DFT results

In2Al3NP4 [R3m] by BLYP (remark: doubtful: it includes the strain energy of another functional's geometry) → heat of formation -0.49 eV per atom
ordered HfS1.5Se0.5, isolated sheet, ΔL/L_0 = +3% along the in-plane direction orthogonal to a shortest lattice vector, other dimensions clamped by PBE → mean NN distance 2.576 Å, thickness t measured between outermost atomic centres 3.012 Å, minimum first-shell coordination distance d_min of S 2.547 Å, longest S–X distance (X = first-shell neighbor) 2.582 Å
rhombohedral La4Se3 [R-3m] by PBEsol → crystal density 6.272 g/cm³, mean NN distance 2.982 Å, lattice constant a 4.187 Å, c-axis lattice parameter 41.47 Å, average distance from the La site to its 6 nearest neighbors 3.255 Å
monoclinic MgInSe2I [P2/m] by PBEsol → calculated energy band gap 0.51 eV
monoclinic Sr2HfZrO6 [C2/m] by PBEsol → volume 13.6 Å³/atom
monoclinic ordered Si0.5Ge2.5N4 [Pm] by LDA → volume 12.0 Å³/atom
TiWO5 [Pmn21], +2% uniaxial strain along [010] by PBE → lattice constant a 3.796 Å, unit-cell parameter b 4.018 Å, c-axis lattice parameter 12.59 Å, crystal density 5.390 g/cm³, mean NN distance 1.800 Å, minimum first-shell coordination distance d_min of O 1.677 Å
trigonal ordered InSe0.75S0.25 [P-3m1], P-3m1 ordering, 17% unlike pairs by LDA (remark: doubtful: it includes the strain energy of another functional's geometry) → total energy with respect to the P3m1-ordered phase 0.075 meV per atom